HCl adsorbed on Si-terminated PtSi(011) (axes b < a < c) with 7.6 Pt per nm² adsorbed beforehand, supercell area of 1.58 nm² by rev-vdW-DF2 (remark: an adsorbed state may be short-lived; the layer has a lower arrangement that the search missed) => shortest bond from adsorbate Cl to surface Pt 2.66 Å, Cl-H bond length within the adsorbate 1.38 Å